Calculated properties

* indium-doped HfO2, monoclinic P21/c polymorph, 12.5% cation-site substitution, 3.12% of O sites vacant as compensation, relaxed lattice parameters and positions (zero stress), one Hf28In4O62 SQS, no configurational averaging: LDA (remark: not checked against measurements) energy relative to the polar orthorhombic Pca2_1 phase -40.5 meV per formula unit
* Gd,Ga-codoped t-Hf0.5Zr0.5O2 (P42/nmc) with 3.12% Gd and 3.12% Ga on the cation sublattice and 1.56% of O sites vacant for charge compensation, relaxed lattice parameters and positions (zero stress), one Hf15Zr15GdGaO63 SQS, no configurational averaging: PBEsol (remark: the same calculation in r2SCAN+rVV10 missed its lab check) energy relative to the polar orthorhombic Pca2_1 phase 12.8 meV per formula unit
* t-HfO2:Mg (P42/nmc) with 6.25% Mg on the cation sublattice and 3.12% charge-compensating V_O on the O sublattice, relaxed lattice parameters and positions (zero stress), one Hf30Mg2O62 SQS, no configurational averaging: LDA (remark: the same calculation in r2SCAN+rVV10 missed its lab check; the tetragonal cell is distorted, and is tetragonal only on average) energy relative to the polar orthorhombic Pca2_1 phase 5.3 meV per formula unit
* (Y, Ta) co-doped monoclinic Hf0.5Zr0.5O2 (P21/c) with 3.12% Y and 3.12% Ta on the cation sites, relaxed lattice parameters and positions (zero stress), one Hf15Zr15YTaO64 SQS, no configurational averaging: PBEsol (remark: not checked against measurements) energy relative to the polar orthorhombic Pca2_1 phase -53.2 meV per formula unit
* antipolar orthorhombic (Pbca) ZrO2 with Ti on 6.25% of the cation sites, stress-free, one quasi-random Zr30Ti2O64 cell: r²SCAN (remark: not checked against measurements) energy relative to the polar orthorhombic Pca2_1 phase -4.8 meV per formula unit
* non-polar Pbcn phase of HfO2 with 12.5% of the cations replaced by Sc and 12.5% by Ta, relaxed lattice parameters and positions (zero stress), one Hf24Sc4Ta4O64 SQS, no configurational averaging: r²SCAN (remark: not checked against measurements) energy relative to the polar orthorhombic Pca2_1 phase -8.0 meV per formula unit
* indium-doped Hf0.5Zr0.5O2, monoclinic P21/c polymorph, 18.8% cation-site substitution, 4.69% of O sites vacant as compensation, relaxed lattice parameters and positions (zero stress), one Hf13Zr13In6O61 SQS, no configurational averaging: HSE06 on r2SCAN+rVV10 geometries (remark: not checked against measurements; the polar phase is strongly distorted; a more distorted form of the stress-free polar phase is lower) energy relative to the polar orthorhombic Pca2_1 phase -72.4 meV per formula unit
* (Y, Nb) co-doped monoclinic ZrO2 (P21/c) with 3.12% Y and 3.12% Nb on the cation sites, relaxed lattice parameters and positions (zero stress), one Zr30YNbO64 SQS, no configurational averaging: LDA (remark: not checked against measurements) energy relative to the polar orthorhombic Pca2_1 phase -36.9 meV per formula unit
* cation-anion co-doped ZrO2 (Al on 6.25% of metal sites, F on 3.12% of anion sites) in the antipolar orthorhombic Pbca phase, relaxed lattice parameters and positions (zero stress), one Zr30Al2O62F2 SQS, no configurational averaging: LDA (remark: not checked against measurements) energy relative to the polar orthorhombic Pca2_1 phase 1.2 meV per formula unit
* HfO2 in the antipolar Pbca phase with Sn substituting on 3.12% of cation sites and uncompensated V_O on 1.56% of O sites, relaxed lattice parameters and positions (zero stress), one Hf31SnO63 SQS, no configurational averaging: HSE06 on r2SCAN+rVV10 geometries (remark: not checked against measurements) energy relative to the polar orthorhombic Pca2_1 phase -7.1 meV per formula unit
* scandium and fluorine co-doped monoclinic HfO2 (P21/c) with cation-site and anion-site dopant fractions of 6.25% and 3.12% respectively, relaxed lattice parameters and positions (zero stress), one Hf30Sc2O62F2 SQS, no configurational averaging: HSE06 on r2SCAN+rVV10 geometries (remark: not checked against measurements) energy relative to the polar orthorhombic Pca2_1 phase -68.4 meV per formula unit
* non-polar orthorhombic (Pbcn) HfO2 with Ba on 9.38% of the cation sites and compensating vacancies on 4.69% of the O sites, stress-free, one quasi-random Hf29Ba3O61 cell: r²SCAN (remark: not checked against measurements; a more distorted form of the stress-free polar phase is lower) energy relative to the polar orthorhombic Pca2_1 phase -20.5 meV per formula unit
* antipolar orthorhombic (Pbca) Hf0.5Zr0.5O2 co-doped with 12.5 cat.% Y and 12.5 cat.% Nb, relaxed lattice parameters and positions (zero stress), one Hf12Zr12Y4Nb4O64 SQS, no configurational averaging: HSE06 on r2SCAN+rVV10 geometries (remark: not checked against measurements) energy relative to the polar orthorhombic Pca2_1 phase -5.2 meV per formula unit
* t-phase Hf0.5Zr0.5O2 (space group P42/nmc) with 12.5 cation% Al and 12.5 cation% Ta, relaxed lattice parameters and positions (zero stress), one Hf12Zr12Al4Ta4O64 SQS, no configurational averaging: LDA (remark: the same calculation in r2SCAN+rVV10 missed its lab check; the tetragonal cell is distorted, and is tetragonal only on average) energy relative to the polar orthorhombic Pca2_1 phase -7.4 meV per formula unit
* antipolar orthorhombic (Pbca) HfO2 with Lu on 3.12% of the cation sites and Nb on 3.12% of the cation sites, stress-free, one quasi-random Hf30LuNbO64 cell: r²SCAN (remark: not checked against measurements) energy relative to the polar orthorhombic Pca2_1 phase -15.7 meV per formula unit
* non-polar orthorhombic (Pbcn) Hf0.5Zr0.5O2 with Sc on 6.25% of the cation sites and Ta on 6.25% of the cation sites, stress-free, one quasi-random Hf14Zr14Sc2Ta2O64 cell: HSE06 on r2SCAN+rVV10 geometries (remark: not checked against measurements) energy relative to the polar orthorhombic Pca2_1 phase 3.7 meV per formula unit
* monoclinic (P21/c) Hf0.5Zr0.5O2 with Lu on 12.5% of the cation sites and compensating vacancies on 3.12% of the O sites, stress-free, one quasi-random Hf14Zr14Lu4O62 cell: HSE06 on r2SCAN+rVV10 geometries (remark: not checked against measurements) energy relative to the polar orthorhombic Pca2_1 phase -48.5 meV per formula unit
* non-polar orthorhombic (Pbcn) HfO2 with Si on 3.12% of the cation sites and uncompensated vacancies on 3.12% of the O sites, relaxed lattice parameters and positions (zero stress), one Hf31SiO62 SQS, no configurational averaging: HSE06 on r2SCAN+rVV10 geometries (remark: not checked against measurements) energy relative to the polar orthorhombic Pca2_1 phase 10.7 meV per formula unit
* monoclinic (P21/c) ZrO2 with Al on 6.25% of the cation sites, Gd on 6.25% of the cation sites and compensating vacancies on 3.12% of the O sites, stress-free, one quasi-random Zr28Al2Gd2O62 cell: PBEsol (remark: not checked against measurements; a more distorted form of the stress-free polar phase is lower) energy relative to the polar orthorhombic Pca2_1 phase -49.8 meV per formula unit
* antipolar orthorhombic (Pbca) Hf0.5Zr0.5O2 co-doped with 12.5 cat.% Y and 12.5 cat.% Ta, relaxed lattice parameters and positions (zero stress), one Hf12Zr12Y4Ta4O64 SQS, no configurational averaging: HSE06 on r2SCAN+rVV10 geometries (remark: not checked against measurements) energy relative to the polar orthorhombic Pca2_1 phase -7.7 meV per formula unit
* monoclinic (P21/c) HfO2 with Cd on 9.38% of the cation sites and compensating vacancies on 4.69% of the O sites, stress-free, one quasi-random Hf29Cd3O61 cell: LDA (remark: not checked against measurements) energy relative to the polar orthorhombic Pca2_1 phase -19.8 meV per formula unit
* monoclinic (P21/c) ZrO2 with Yb on 12.5% of the cation sites and compensating vacancies on 3.12% of the O sites, stress-free, one quasi-random Zr28Yb4O62 cell: r²SCAN (remark: not checked against measurements) energy relative to the polar orthorhombic Pca2_1 phase -33.2 meV per formula unit
* Ca:ZrO2 in the antipolar Pbca phase, 9.38 cation% Ca, with compensating V_O on 4.69% of O sites, relaxed lattice parameters and positions (zero stress), one Zr29Ca3O61 SQS, no configurational averaging: HSE06 on r2SCAN+rVV10 geometries (remark: not checked against measurements; the polar phase is strongly distorted) energy relative to the polar orthorhombic Pca2_1 phase -21.8 meV per formula unit
* m-phase ZrO2 (P21/c), uncompensated V_O site fraction 6.25%, σ = 0, Zr32O60 supercell: HSE06 on r2SCAN+rVV10 geometries (remark: not checked against measurements) energy relative to the polar orthorhombic Pca2_1 phase -50.7 meV per formula unit
* non-polar orthorhombic (Pbcn) HfO2 with Sc on 6.25% of the cation sites, compensating vacancies on 1.56% of the O sites and uncompensated vacancies on 3.12% of the O sites, relaxed lattice parameters and positions (zero stress), one Hf30Sc2O61 SQS, no configurational averaging: HSE06 on r2SCAN+rVV10 geometries (remark: not checked against measurements) energy relative to the polar orthorhombic Pca2_1 phase 34.5 meV per formula unit
* antipolar orthorhombic Hf0.5Zr0.5O2 (space group Pbca) in which lanthanum and scandium substitute for 3.12% and 3.12% of the cations, respectively, and 1.56% of the oxygen sites are left empty to compensate, relaxed lattice parameters and positions (zero stress), one Hf15Zr15LaScO63 SQS, no configurational averaging: HSE06 on r2SCAN+rVV10 geometries (remark: not checked against measurements) energy relative to the polar orthorhombic Pca2_1 phase -9.7 meV per formula unit
* (Ga, Nb) co-doped monoclinic Hf0.5Zr0.5O2 (P21/c) with 12.5% Ga and 12.5% Nb on the cation sites, relaxed lattice parameters and positions (zero stress), one Hf12Zr12Ga4Nb4O64 SQS, no configurational averaging: r2SCAN+rVV10 (remark: not checked against measurements) energy relative to the polar orthorhombic Pca2_1 phase -39.0 meV per formula unit
* antipolar orthorhombic Hf0.5Zr0.5O2 (space group Pbca) in which lanthanum and titanium substitute for 6.25% and 3.12% of the cations, respectively, and 1.56% of the oxygen sites are left empty to compensate, relaxed lattice parameters and positions (zero stress), one Zr15Hf14La2TiO63 SQS, no configurational averaging: HSE06 on r2SCAN+rVV10 geometries (remark: not checked against measurements) energy relative to the polar orthorhombic Pca2_1 phase -5.4 meV per formula unit
* monoclinic (P21/c) HfO2 with La on 6.25% and Y on 6.25% of cation sites and compensating vacancies on 3.12% of O sites, relaxed lattice parameters and positions (zero stress), one Hf28La2Y2O62 SQS, no configurational averaging: r²SCAN (remark: not checked against measurements) energy relative to the polar orthorhombic Pca2_1 phase -26.9 meV per formula unit
* monoclinic (P21/c) ZrO2 with Zn on 6.25% of the cation sites and compensating vacancies on 3.12% of the O sites, stress-free, one quasi-random Zr30Zn2O62 cell: PBEsol (remark: not checked against measurements) energy relative to the polar orthorhombic Pca2_1 phase -52.1 meV per formula unit
* Mn:HfO2 in the antipolar Pbca phase, 3.12 cation% Mn, with compensating V_O on 1.56% of O sites, relaxed lattice parameters and positions (zero stress), one Hf31MnO63 SQS, no configurational averaging: LDA (remark: not checked against measurements) energy relative to the polar orthorhombic Pca2_1 phase -15.0 meV per formula unit
* (Y, Nb) co-doped monoclinic ZrO2 (P21/c) with 6.25% Y and 6.25% Nb on the cation sites, relaxed lattice parameters and positions (zero stress), one Zr28Y2Nb2O64 SQS, no configurational averaging: HSE06 on r2SCAN+rVV10 geometries (remark: not checked against measurements) energy relative to the polar orthorhombic Pca2_1 phase -54.0 meV per formula unit